Simulation summary

r2SCAN+DMFT at 600 K with a fixed double counting gives Na$_4$Ca$_4$Mn$_8$Sn$_3$Sb$_5$ (Pmm2, No. 25) a paramagnetic PF (DMFT, 600 K) of 0.8 μW/(cm K²). PBEsol+DMFT at 600 K gives Mg$_2$MnTi$_3$O$_8$ (R3m, No. 160) (double counting: following, bands: pbesol, kelvin: 600) (remark: with mostly assumed scattering) a paramagnetic PF (DMFT, 600 K) of 8.1 μW/(cm K²) and a paramagnetic-state electron thermal conductivity at 600 K from dynamical mean-field theory of 3.1 W/(m K). r2SCAN+DMFT at 600 K with a fixed double counting gives ScMn2Pd9 (P4/mmm) (remark: sensitive to the assumed scattering) a paramagnetic PF (DMFT, 600 K) of 2.4 μW/(cm K²).